DFT results

[r2SCAN on HSE06 geometries] HfO2 (Pca21), La on Hf's site next to Mg on Hf's site, charge 0, spin 1/2, about C1 symmetry, nucleus: Hf with 7 O at 2.03 to 2.26 Å, 2.11 Å from the atom with the most spin (remark: the electron may be partly the host's own; the isotropic part lacks core polarization): isotropic hyperfine coupling constant of ¹⁷⁷Hf = -20.2 MHz, axial part (A∥ − A_iso)/2 of the ¹⁷⁷Hf hyperfine tensor = -0.71 MHz